DFT results

At the r2SCAN level, a neutral scandium monovacancy (site 2 of 3) in Sc5InN6 [Pmmm, orthorhombic] (48-site supercell) shows a mean outward NN displacement Δr around the defect of 0.137 Å and a greatest distance moved by any host atom of 0.146 Å.

According to r2SCAN, a neutral carbon antisite on the germanium site (1-fold site) in Ge3SiC4 [Pm, monoclinic] (32-site supercell) has a mean outward NN displacement Δr around the defect of -0.154 Å and a greatest distance moved by any host atom of 0.712 Å.

According to r2SCAN, a neutral Au vacancy (site 2 of 7) in Au13Cu3 [Amm2] (32-atom cell) has a mean outward NN displacement Δr around the defect of -0.067 Å and a greatest distance moved by any host atom of 0.129 Å.

At the r2SCAN level, a neutral palladium monovacancy in Ba2YPdO6 [Fm-3m, cubic] (40-site supercell) shows a mean outward NN displacement Δr around the defect of 0.105 Å and a greatest distance moved by any host atom of 0.110 Å.

At the r2SCAN level, a neutral gallium antisite on the silver site in LaAu4AgGa2 [R-3m, rhombohedral] (32-site supercell) shows a mean outward NN displacement Δr around the defect of -0.099 Å and a greatest distance moved by any host atom of 0.125 Å.

According to r2SCAN, a neutral silver monovacancy in Co5NiAgCu [P2, monoclinic] (32-site supercell) has a mean outward NN displacement Δr around the defect of -0.115 Å and a greatest distance moved by any host atom of 0.170 Å.

According to r2SCAN, a neutral potassium monovacancy (9-fold site) in K3LiIrO4 [C2/c, monoclinic] (36-site supercell) has a mean outward NN displacement Δr around the defect of 0.088 Å and a greatest distance moved by any host atom of 0.310 Å.

According to r2SCAN, a neutral Cu vacancy in Cu6SnO8 [Fm-3m] (30-atom cell) has a mean outward NN displacement Δr around the defect of 0.190 Å and a greatest distance moved by any host atom of 0.192 Å.

At the r2SCAN level, a neutral In vacancy (next to 1 As and 3 P) in In5P4As [I-4] (30-atom cell) shows a mean outward NN displacement Δr around the defect of -0.110 Å and a greatest distance moved by any host atom of 0.351 Å.

According to r2SCAN, a neutral magnesium monovacancy (next to 1 Ga, 10 Mg and 1 Zn) in Mg14ZnGa [P-6m2, hexagonal] (48-site supercell) has a mean outward NN displacement Δr around the defect of -0.048 Å and a greatest distance moved by any host atom of 0.155 Å.

At the r2SCAN level, a neutral silicon monovacancy (next to 3 Si and 1 Sn) in Sn6GeSi3 [R3m, rhombohedral] (30-site supercell) shows a mean outward NN displacement Δr around the defect of -0.115 Å and a greatest distance moved by any host atom of 0.885 Å.

At the r2SCAN level, a neutral carbon monovacancy (next to 6 Ti) in Ti6VMoC4 [R3m, rhombohedral] (24-site supercell) shows a mean outward NN displacement Δr around the defect of 0.024 Å and a greatest distance moved by any host atom of 0.107 Å.

According to HSE06, a neutral sulfur monovacancy (next to 1 Ca, 2 Pb and 3 Sr) in Sr2CaPbS4 [P2/m, monoclinic] (32-site supercell) has a mean outward NN displacement Δr around the defect of -0.013 Å and a greatest distance moved by any host atom of 0.288 Å.

At the r2SCAN level, a neutral Al vacancy in Sr2AlO3H [I4mm] (35-atom cell) shows a mean outward NN displacement Δr around the defect of 0.233 Å and a greatest distance moved by any host atom of 0.275 Å.

According to r2SCAN, a neutral mercury monovacancy (next to 1 S and 3 Se) in Hg2Zn5S4Se3 [Cm, monoclinic] (42-site supercell) has a mean outward NN displacement Δr around the defect of -0.352 Å and a greatest distance moved by any host atom of 0.387 Å.

At the r2SCAN level, a neutral silicon antisite on the germanium site in Ti5Ge2Si [Fmmm, orthorhombic] (32-site supercell) shows a mean outward NN displacement Δr around the defect of -0.028 Å and a greatest distance moved by any host atom of 0.052 Å.